Simulation summary

Compound, Space group, Case, experiment, Method, Remark, Result
PtLi7, Fm-3m, -, -, DFT (PBEsol), "doubtful: the k-mesh, or the interpolation on it, may be too coarse", density of states within about 0.2 eV of the Fermi energy 0.347 states/eV per atom
Ti3Pd3GeSi2, Imm2, -, -, SevenNet-0 (machine-learned potential), -, isotropic shear modulus μ (Hill approximation) 14.91 GPa; isotropic Young's modulus in the Voigt–Reuss–Hill (VRH) scheme 43.09 GPa; polycrystalline Poisson's ratio ν (Hill average) 0.445; vL (polycrystal) 4.867 km/s; polycrystalline shear wave velocity 1.528 km/s; Debye temperature (elastic) 201.1 K
La2NiCuSi4, Amm2, -2.4% biaxial strain in the (001) plane, -, r2SCAN meta-GGA, -, distance from copper to the furthest atom in its first coordination sphere 2.451 Å; perpendicular strain ε⊥ along the (001) normal 2.099 %
Na2PdNiH6, P-3m1, -, -, OFR2, -, cell volume per atom 10.3 Å^3/atom
Ta2MoAl7Co, Cm, -, -, DFT (PBEsol), -, bulk modulus 149 GPa
Pt3Se2, R32, -, -, RPA@r²SCAN, -, formation energy from the elements -0.04 eV per atom
PtCu3, Pm-3m, -1.5% uniaxial strain along [110], -, r²SCAN+SOC, -, density of states within about 0.2 eV of the Fermi energy 0.460 states/eV per atom
La3Pb4, Immm, -, -, DFT (PBEsol), -, density of states within about 0.2 eV of the Fermi energy 0.715 states/eV per atom
Hf5IrIn4, P4/mmm, -, -, PET-OMat-S (machine-learned potential), -, formation energy from the elements -0.31 eV per atom
KPH, P1, -, -, DFT (PBEsol), -, Debye temperature (elastic) 191.1 K
Sc5HfLi4, P4/mmm, -, -, vdW-DF-cx, doubtful: it includes the strain energy of another functional's geometry, formation energy from the elements 0.21 eV per atom
IrPb, P63/mmc, -, -, HSE03, -, computed band gap 0.00 eV
AlSc7N8, R-3m, -, -, SevenNet-0 (machine-learned potential), -, cell volume per atom 11.1 Å^3/atom
ZrTiCo2, Fm-3m, "-2.4% biaxial strain in the (111) plane, other dimensions held", -, DFT (PBEsol), -, density of states within about 0.2 eV of the Fermi energy 1.194 states/eV per atom; mean Fermi velocity ⟨vF⟩ 3.327 10⁵ m/s; highest spin magnetic moment among all atomic sites 0.000 μ_B; E_strained − E_unstrained 18.35 meV/atom; ⟨σ∥⟩ (tension positive) -9.134 GPa
stannite-type CZGS, -, -, "band gap = 2.25 eV (stannite, 300 K, direct)", HSE06 hybrid DFT, -, computed band gap 1.67 eV
C7H13ClN2O5, P2_1/c, under +1.2% shear between [001] and [010], -, rVV10, -, E_strained − E_unstrained 0.038 meV/atom; shearing stress (τ) 0.060 GPa